Task: estimate the r²SCAN result for Na<sub>3</sub>Hg<sub>5</sub>Sb (P6<sub>3</sub>/mcm).
Answer: crystal density 8.68 g cm⁻³, ΔE vs. competing phases 61 meV atom⁻¹, atomization energy per atom 1.13 eV/atom and N(E<sub>F</sub>) 0.31 per eV per atom

Task: estimate the r2SCAN+D4 result for BiSbI<sub>2</sub> (C2/m).
Answer: magnetization M 0.00 μ_B/atom